{"compound": "ordered Sr0.5Ca0.5SiP2", "space_group": "#82", "method": "r2SCAN+rVV10", "magnetic moment per atom [μB per atom]": 0.00}
{"compound": "ScPoBr", "space_group": "Pmmn", "method": "r2SCAN+D4", "magnetic moment per atom [μB per atom]": 0.00}
{"compound": "Be2Co", "space_group": "#139", "method": "r2SCAN", "magnetic moment per atom [μB per atom]": 0.00}
{"compound": "Sn3Pt7Se12", "space_group": "#6", "method": "r2SCAN", "magnetic moment per atom [μB per atom]": 0.00}
{"compound": "CuAu-ordered Ga0.5Al0.5As", "method": "optB86b-vdW", "magnetic moment per atom [μB per atom]": 0.00}
{"compound": "PdBaLi8", "space_group": "#225", "method": "r2SCAN", "magnetic moment per atom [μB per atom]": 0.00}
{"compound": "PO2", "space_group": "#9", "method": "HSE06", "magnetic moment per atom [μB per atom]": 0.00}
{"compound": "PbSO4", "space_group": "I41/a", "method": "r2SCAN", "magnetic moment per atom [μB per atom]": 0.00}
{"compound": "Mo4Ta", "space_group": "#139", "method": "r2SCAN", "magnetic moment per atom [μB per atom]": 0.00}
{"compound": "rock-salt ScAs", "space_group": "Fm-3m", "method": "HSE06", "magnetic moment per atom [μB per atom]": 0.00}
{"compound": "GeSb2O5", "space_group": "Cmc21", "method": "r2SCAN", "magnetic moment per atom [μB per atom]": 0.00}
{"compound": "HgNb3", "space_group": "#223", "method": "r2SCAN", "remark": "the magnetic order is undecided", "magnetic moment per atom [μB per atom]": 0.21}
{"compound": "Zn2Mg3Ba", "space_group": "#191", "method": "r2SCAN", "magnetic moment per atom [μB per atom]": 0.00}
{"compound": "Na3SrAu", "space_group": "Pmmn", "method": "r2SCAN+rVV10", "magnetic moment per atom [μB per atom]": 0.00}
{"compound": "NaGeI3", "space_group": "R3c", "method": "r2SCAN+rVV10", "magnetic moment per atom [μB per atom]": 0.00}
{"compound": "Ba2AcAu3Si3", "space_group": "P63/mmc", "method": "r2SCAN+rVV10", "magnetic moment per atom [μB per atom]": 0.00}
{"compound": "AcTc2Si2", "space_group": "I4/mmm", "method": "PBE", "magnetic moment per atom [μB per atom]": 0.00}
{"compound": "AgBe2InTe4", "space_group": "I-4", "method": "r2SCAN", "magnetic moment per atom [μB per atom]": 0.00}
{"compound": "Hf4N3", "space_group": "R-3m", "method": "r2SCAN", "magnetic moment per atom [μB per atom]": 0.00}
{"compound": "NaHf2N3", "space_group": "Immm", "method": "r2SCAN", "magnetic moment per atom [μB per atom]": 0.00}
{"compound": "HfBa2Se4", "space_group": "#139", "method": "r2SCAN", "magnetic moment per atom [μB per atom]": 0.00}
{"compound": "Rb2AgScF6", "space_group": "Fm-3m", "method": "r2SCAN+rVV10", "magnetic moment per atom [μB per atom]": 0.00}
{"compound": "InAgMg2", "space_group": "#225", "method": "r2SCAN", "magnetic moment per atom [μB per atom]": 0.00}
{"compound": "SrTl2Te2", "space_group": "#164", "method": "r2SCAN", "magnetic moment per atom [μB per atom]": 0.00}
{"compound": "thorium monoselenide", "space_group": "#129", "method": "r2SCAN+rVV10", "magnetic moment per atom [μB per atom]": 0.00}
{"compound": "In2CaTe4", "space_group": "#121", "method": "r2SCAN+rVV10", "magnetic moment per atom [μB per atom]": 0.00}
{"compound": "L12 FePd3", "space_group": "Pm-3m", "method": "r2SCAN", "magnetic moment per atom [μB per atom]": 1.11, "measured": "saturation moment per atom 1 μB (Cu3Au type, approximate value)"}
{"compound": "Ge3Se2Br2", "space_group": "#4", "method": "r2SCAN", "magnetic moment per atom [μB per atom]": 0.00}
{"compound": "3R-boron nitride", "method": "r2SCAN", "magnetic moment per atom [μB per atom]": 0.00}
{"compound": "Ni2Na2KN2", "space_group": "#71", "method": "r2SCAN+rVV10", "magnetic moment per atom [μB per atom]": 0.00}
{"compound": "HgBi2Se2Cl4", "space_group": "#12", "method": "r2SCAN", "magnetic moment per atom [μB per atom]": 0.00}
{"compound": "Al3KCs2F12", "space_group": "#166", "method": "r2SCAN", "magnetic moment per atom [μB per atom]": 0.00}